Computed values

| Crystal | System | Method | Remark | Result |
|---|---|---|---|---|
| ZnSnO3 (amorphous) | reaction Sn-O + H2 → Sn-H + H-O of one molecule with one Sn-O bond, at one 1.96 Å bond picked for a low transition state, with the attacked Sn bonded to 5 O, and the leaving O to 2 Zn and 1 Sn at angles of 104° and 124° to the bond, with the molecule beside it, before it reacts | r²SCAN+rVV10 | a learned potential made the glass | distance from the attacked Sn to the leaving O 1.97 Å; distance from the attacked Sn to the molecule's attacking H 2.78 Å; distance from the molecule's attacking H to the transferred H 0.75 Å; distance from the leaving O to the transferred H 1.89 Å |
| the gas-phase dissociative electron attachment e⁻ + Mg(SiMe3)Cl → MgCl + SiMe3⁻ | - | PBE0-D3(BJ)//ωB97X-D3(BJ) | not checked against measurements | thermochemical threshold energy at 0 K 1.60 eV |
| amorphous In-Ga-O with In:Ga = 2:1 | O atom (bonded to 2 In and 1 Ga; to 3 In and 1 Ga without the defect; 1.72 Å from the defect) at interstitial H (charge -1; as a hydroxyl; nearest metals Ga at 2.3 Å, In at 2.4 Å, In at 2.5 Å, In at 2.7 Å and In at 2.8 Å) | r²SCAN | not checked against measurements; a learned potential made the glass; it may ionize in a larger cell; metals trap two of the electrons, and in HSE06 such forms are almost never as stable as charge +1; without the cell's charged background, about 0.2 eV higher per unit of positive charge; with the core hole its sign may differ | initial-state O 1s binding-energy shift (relative to its element's mean in the defect-free film) 0.06 eV; initial-state O 1s binding-energy shift (relative to the same atom without the defect) -0.18 eV |
| aqueous conversion of [WO4]²⁻ to [WO3(C2H3NO2)(H2O)]²⁻ by uptake of one neutral C2H5NO2 molecule | ligand, in any protonation state: acetohydroxamate | r²SCAN-D4/SMD//B3LYP-D4 with 12 explicit outer waters | not checked against measurements, and ωB97M-V/SMD's mean absolute error on binding constants is 2.5 log units | log10 of the equilibrium constant at 25 °C 0.4 |
| c-In2O3 | N replacing O, net spin 2 μB at charge +3 and 1 μB at charge +2 | DD-r²SCAN | such barriers missed their lab check, and real ones can be far lower | Marcus capture barrier (electron capture at charge +3) 0.02 eV |
| β-Si3N4(0001) with surface densities of 6.0 nm⁻² for NH2 and 6.0 nm⁻² for NH | loss peak (mostly the scissor of NH2 bonded to Si) in the infrared difference spectrum (after less before, reacting groups only, field normal to the surface, 20 cm-1 line width) of the step N-H* + N-Hf(NH2)3* → (N)2Hf(NH2)2* + NH3 (earlier: HfCl4 binds at N-H and loses Cl as HCl, then NH3 replaces the grafted group's Cl with NH2, releasing HCl (three times)), 1.5 nm² cell | r²SCAN+rVV10 | not checked against measurements; the product may have lower forms | infrared intensity lost (per cell, as that of one line of the same height) 83 km/mol |
| reaction NiCp(NO)* → Ni(Cp)* + NO* on Ni/Si-terminated NiSi(111) precovered with 2.6 H per nm² | 1.16 nm² cell | harmonic transition-state theory on optB88-vdW//rev-vdW-DF2 | the same calculation in rev-vdW-DF2 missed its lab check on clean surfaces' barriers; the layer rearranges into a higher form than its reference, and a lower one may exist; may be too fast, as any rise to the separated fragments isn't counted | log10 of the forward rate constant in s⁻¹ (200 °C) 10.6; log10 of the forward rate constant in s⁻¹ (300 °C) 11.0; log10 of the forward rate constant in s⁻¹ (400 °C) 11.3; log10 of the reaction probability per collision from the gas (300 °C, if the layer doesn't block it) 0.0 |
| Mo migration along the hcp Ru (10-12)[1-210] symmetric tilt GB | - | RPBE | the same calculation in r2SCAN missed its lab check | migration barrier of the pair of substitutional Mo and a vacancy on Ru sites (along [1-210]) 2.08 eV; migration barrier of the pair of substitutional Mo and a vacancy on Ru sites (along [10-1-1]) 2.40 eV |
| amorphous In-Zn-O with In:Zn = 2:1 | In atom (bonded to 5 O; to 6 O without the defect; 2.08 Å from the defect) at an O vacancy with one H 2.7 Å away (charge -1; as H on metal; the missing O was bonded to 3 In and 1 Zn; the metals nearest to the vacant site are In at 1.5 Å, In at 2.1 Å, Zn at 2.2 Å, In at 2.4 Å and In at 3.7 Å) | r²SCAN | not checked against measurements; a learned potential made the glass; it may ionize in a larger cell; metals trap two of the electrons, and in HSE06 such forms are almost never as stable as charge +1; without the cell's charged background, about 0.2 eV higher per unit of positive charge; with the core hole its sign may differ | initial-state In 1s binding-energy shift (relative to its element's mean in the defect-free film) -0.06 eV; initial-state In 1s binding-energy shift (relative to the same atom without the defect) 0.35 eV |
| GaSb (F-43m) with Sn on 3.12% of the Ga sites (5.5×10²⁰ cm⁻³) | periodic array of neutral dopants, at the undoped r2SCAN+rVV10 lattice, no spin-orbit coupling | TASK on r²SCAN geometries | the same calculation in HSE06 missed its lab check; the sampled k-points may miss some valleys | rise of the absorption edge (undoped host with as many electrons in jellium) 0.597 eV; optical effective mass (undoped host with as many electrons in jellium) 0.175 m_e; unscreened plasma energy (undoped host with as many electrons in jellium) 2.08 eV |
| Cl-capped (001) face of silicon with 2×1 periodicity | band of the symmetric Si-Cl stretch of Cl bonded to Si (mixed with the Si-Si stretch of Si bonded to three Cl and Si; motion of the slab's own bonds; one mode per cell) at the reacting site after the step SiCl2(g) + Cl* → SiCl3* (at a surface Si atom), 2.4 nm² cell | rev-vdW-DF2 | the product may have lower forms | mean length of the stretching bonds 2.052 Å |
| clean Pt(111) | surface Pt atom (bonded to 9 Pt, and to Mo of the adsorbate; 0.1 Å above the adsorbate-free surface's top heavy atom) beside the adsorbed product of the step MoOCl4 → MoOCl3* + Cl*, coverage 0.94 per nm² | r²SCAN+rVV10 | the program warned about the relaxation's electronic state; the product may have lower forms | shortest bond length Pt-Pt 2.72 Å; longest bond length Pt-Pt 2.85 Å; bond length Pt-Mo (to the adsorbate) 2.51 Å |